Calculated properties

1. NbAu5 [P2/m]: HISS theoretical bandgap 0.00 eV